* Zr₂GaC [R-3m, #166]: r²SCAN basal-plane ρλ 13.59 10⁻¹⁶ Ω m², ρλ along the c-axis 39.04 10⁻¹⁶ Ω m²